crystal  case  functional  remark  IR band intensity per simulation cell (electric field along the surface normal) [km/mol]
SiO2(101) (α-cristobalite, 4.9 single silanols/nm²)  band of the antisymmetric C-H stretch of CH3 bonded to O (6 modes per cell) at the reacting site after the step Hf-O-H* + Ti(OMe)4 → Hf-O-Ti(OMe)3* + MeOH (earlier: HfCl4 binds at O-H and loses Cl as HCl, then H2O replaces the grafted group's Cl with OH, releasing HCl (three times)), 1.6 nm² cell  r2SCAN+rVV10  not checked against measurements; the product may have lower forms  38